{"compound": "Co6 Ge6 Zr1", "space_group": "Immm", "method": "DFT (r2SCAN)", "reflectivity at 450 nm [%]": 47, "reflectivity at 550 nm [%]": 46, "reflectivity at 633 nm [%]": 43, "reflectivity at 650 nm [%]": 43}
{"compound": "Ag1 Cu7", "space_group": "P4/mmm", "method": "DFT (r2SCAN)", "enthalpy of formation [eV per atom]": 0.06}
{"compound": "Au3 Zr1", "space_group": "Pmmn", "method": "DFT (r2SCAN)", "reflectivity at 450 nm [%]": 41, "reflectivity at 550 nm [%]": 50, "reflectivity at 633 nm [%]": 53, "reflectivity at 650 nm [%]": 54}
{"compound": "Pd1 Pt1 Te3", "space_group": "R-3", "method": "r2SCAN+rVV10", "width of the photon-energy range with hyperbolic dispersion [eV]": 0.00, "average imaginary part of the interband relative permittivity (800–2500 nm)": 38}
{"compound": "La2RhGa3", "space_group": "Fmmm", "method": "DFT (r2SCAN)", "width of the photon-energy range with hyperbolic dispersion [eV]": 0.00, "average imaginary part of the interband relative permittivity (800–2500 nm)": 40}
{"compound": "K1 Na1 O2 Tl2", "space_group": "Cm", "method": "DFT (r2SCAN)", "conduction-band effective mass at 17° from the a axis [m_e]": 0.33, "electron m* at 17° relative to the a–b plane normal [m_e]": 0.50, "conduction-band effective mass along b [m_e]": 0.52}
{"compound": "Ho2 O13 Te5", "space_group": "P-1", "method": "r2SCAN+rVV10", "electron effective mass me* at 13° to [01−1] [m_e]": 0.86, "electron effective mass me* at 19° to [110] [m_e]": 1.4, "electron effective mass me* at 22° to [1−1−1] [m_e]": 2.0}
{"compound": "MgNiVO(PO4)2", "space_group": "Pnma", "method": "r2SCAN+U", "volume [A^3/atom]": 11.3}